{"compound": "a-InGaZnO4 (low density, 5.24 g/cc)", "system": "O atom (bonded to 1 In, 1 Ga and 1 Zn; to 1 In and 2 Ga without the defect; 1.82 Å from the defect) at an O vacancy (charge +2; the missing O was bonded to 1 Ga and 2 Zn; nearest metals Zn at 1.9 Å, Zn at 2.0 Å, Ga at 2.2 Å, Zn at 3.3 Å and Ga at 3.5 Å)", "method": "DFT-r2SCAN", "remark": "not checked against measurements; a learned potential made the glass; without the cell's charged background, about 0.2 eV higher per unit of positive charge; with the core hole its sign may differ", "initial-state O 1s binding-energy shift (relative to its element's mean in the defect-free film) [eV]": -0.37, "initial-state O 1s binding-energy shift (relative to the same atom without the defect) [eV]": 0.20}